{"formula": "NaFeAs2O7", "sg": "P2_1/c", "xc": "r2SCAN+U", "calculated energy band gap [eV]": 2.95}
{"formula": "CsHf2(AsO4)3", "sg": "R-3c", "xc": "r2SCAN+rVV10", "calculated energy band gap [eV]": 5.24}
{"formula": "Ag2ZnSnS4", "sg": "I-4", "xc": "DD-RSH-CAM with spin-orbit coupling", "calculated energy band gap [eV]": 2.12}
{"formula": "MnCo5", "sg": "P-62m", "xc": "DFT (r2SCAN)", "calculated energy band gap [eV]": 0.00}
{"formula": "Sb2F7", "sg": "P21/m", "xc": "DFT (r2SCAN)", "calculated energy band gap [eV]": 4.68}
{"formula": "La2Pt2O7", "sg": "Fd-3m", "xc": "DD-RSH-CAM with spin-orbit coupling", "calculated energy band gap [eV]": 3.08}
{"formula": "Ca7Mg4NiO12", "sg": "P3m1", "xc": "PBE0", "calculated energy band gap [eV]": 5.72}
{"formula": "In4Se3", "sg": "Pnnm", "xc": "r2SCAN+rVV10", "calculated energy band gap [eV]": 0.41, "experimental value": "band gap = 0.65 eV (approximate)"}
{"formula": "ZnInON", "sg": "P3m1", "xc": "HSE06 with spin-orbit coupling", "calculated energy band gap [eV]": 1.08}
{"formula": "TiSn4O10", "sg": "P-1", "xc": "DD-r2SCANH with spin-orbit coupling", "calculated energy band gap [eV]": 4.61}
{"formula": "ErBiCl6", "sg": "C2", "xc": "hybrid DFT (HSE06)", "remark": "4f levels left out", "calculated energy band gap [eV]": 5.05}
{"formula": "Ag2GaBSe4", "sg": "I-4", "xc": "an optimally tuned hybrid with spin-orbit coupling", "calculated energy band gap [eV]": 2.22}